formula; symmetry; system; theory; EA [eV]
cubic uranium dinitride (UN2); Fm-3m; (111) facet, slab thickness = 15.1 Å; LDA+SOC; 5.01
rhombohedral Mg2Cd2Se3Te(11-20) slab; R3m; slab thickness = 8.7 Å; r2SCAN meta-GGA; 3.68